{"compound": "alpha-quartz SiO2", "space_group": "P3221", "system": "As–Hf defect pair (As_{Si}–Hf_{Si}), net charge +1 e", "method": "r2SCAN", "remark": "such values missed their lab check", "initial-state O 1s binding-energy shift from the perfect crystal (one atom 3.2 Å from the defect's centre) [eV]": 0.48, "initial-state Si 2p binding-energy shift from the perfect crystal (one atom 3.5 Å from the defect's centre) [eV]": 1.23, "initial-state Si 2p binding-energy shift from the perfect crystal (one atom 3.7 Å from the defect's centre) [eV]": 0.46, "initial-state Si 2p binding-energy shift from the perfect crystal (one atom 3.8 Å from the defect's centre) [eV]": 1.22, "initial-state Si 2p binding-energy shift from the perfect crystal (one atom 4.1 Å from the defect's centre, the lower in value of 2 sorts there) [eV]": 0.42, "initial-state Si 2p binding-energy shift from the perfect crystal (one atom 4.1 Å from the defect's centre, the higher in value of 2 sorts there) [eV]": 1.09}
{"compound": "cuprite (Cu2O)", "system": "Mg-for-Cu substitution (Mg_{Cu}), charge +1, atom: Cu with 2 O at 2.03 to 2.04 Å and 4 Cu at 2.32 to 2.62 Å, 2.8 Å from the defect", "method": "HSE06 ΔSCF on r2SCAN geometries", "remark": "such values missed their lab check, which had only other elements", "core-level Cu 2p binding-energy shift (relative to the perfect crystal) [eV]": 0.58}
{"compound": "two-atom system of uncharged Ca and Rb in free space", "system": "most stable electronic state found, E = 0 for the dissociated atoms", "method": "scalar-relativistic MP2", "remark": "not checked against measurements", "interaction energy (0.4 Å apart) [eV]": 2601.6, "interaction energy (0.45 Å apart) [eV]": 1837.3, "interaction energy (0.5 Å apart) [eV]": 1337.3, "interaction energy (0.6 Å apart) [eV]": 773.8, "interaction energy (0.7 Å apart) [eV]": 487.8, "interaction energy (0.8 Å apart) [eV]": 320.3}
{"compound": "P-doped SiGe (F-43m, 3.7×10²⁰ cm⁻³, 1.56% of Si sites substituted)", "system": "ordered alloy phase, periodic dopants in the neutral charge state, undoped r2SCAN lattice vectors, spin-orbit effects omitted", "method": "LAK on r2SCAN geometries", "remark": "not checked against measurements", "number of free electrons per dopant": 1}
{"compound": "amorphous In-Ga-Zn-O (In:Ga:Zn = 10:1:1)", "system": "In atom (neighbours O at 2.00, 2.10, 2.20, 2.22 and 2.30 Å; nearest metal In at 3.18 Å; 2.34 Å from the defect) at an O vacancy (charge +1; the missing O was bonded to 3 In and 1 Ga; nearest metals Ga at 1.9 Å, In at 2.3 Å, In at 2.5 Å, In at 2.8 Å and In at 3.5 Å)", "method": "r2SCAN", "remark": "a learned potential made the glass; this form is never the stable one in HSE06", "net s spin on the atom (in its PAW sphere) [electrons]": 0.006, "net p spin on the atom (in its PAW sphere) [electrons]": 0.014, "net d spin on the atom (in its PAW sphere) [electrons]": 0.008}
{"compound": "adsorbate-free Si(001)-(2×1) strained biaxially by −1.5% in the surface plane", "system": "reaction P (adatom) + Si (top layer) → P (top layer) + Si (adatom) (an adatom's exchange into the top layer), 2.29 nm² surface cell", "method": "rev-vdW-DF2//r2SCAN+rVV10", "remark": "not checked against measurements", "activation barrier [eV]": 0.89, "reverse barrier [eV]": 0.97}
{"compound": "hcp Ru Σ7 (21-30)[0001] symmetric tilt GB with Al at the boundary", "system": "1.64 at/nm² of solute", "method": "PBEsol", "remark": "the same calculation in r2SCAN missed its lab check", "segregation energy from its most stable site in bulk Ru (negative if bound) (most stable site) [eV]": -0.84}
{"compound": "gas-phase reaction PH2(NHtBu) → PH + tBuNH2", "method": "CCSD(T)//PBE0-D3(BJ)", "remark": "not checked against measurements; the products need a change of spin", "activation enthalpy at 298 K (one step) [kJ/mol]": 226.3}
{"compound": "single-atom H adsorbate on free-standing puckered SnS monolayer", "method": "HSE06", "most stable charge with Fermi level in mid gap [e]": 1, "highest stable charge [e]": 1, "lowest stable charge [e]": -1}
{"compound": "one Ga atom on suspended graphene with a H-saturated double vacancy, each of its 4 edge atoms bearing one H", "method": "HSE06+rVV10 on r2SCAN+rVV10 geometries", "remark": "the same calculation in r2SCAN+rVV10 missed its lab check", "binding energy (at its deepest site, against the free atom, positive if bound) [eV]": 1.22, "energy relative to the free atom (at the transition state for passing through) [eV]": 0.86, "energy relative to an adatom on the pristine sheet (at its deepest site) [eV]": -0.23, "energy relative to an adatom on the pristine sheet (at the transition state for passing through) [eV]": 1.86}
{"compound": "w-GaN:La with La at 33.3% of cation sites", "system": "(0001)-oriented film at -1% biaxial strain, single Ga32La16N48 special quasirandom structure", "method": "LDA", "remark": "not checked against measurements", "static permittivity perpendicular to c (at fixed strain)": 18.23, "static permittivity along c (at fixed strain)": 20.32}
{"compound": "monoclinic P21/c Hf0.5Zr0.5O2 (001) film sandwiched between short-circuited Mo(110) electrodes", "system": "8 cation planes thick, ordered alloy, clamped to the polar phase's lattice, twofold axis a along the polar phase's long axis, bcc Mo strained to fit the film, abrupt single-domain model, planes counted from an interface, mean of both sides", "method": "r2SCAN+rVV10", "remark": "not checked against measurements", "mean cation Bader charge in cation plane 1 [e]": 2.40, "mean cation Bader charge in cation plane 2 [e]": 2.66, "mean cation Bader charge in cation plane 3 [e]": 2.66, "mean cation Bader charge in cation plane 4 [e]": 2.66}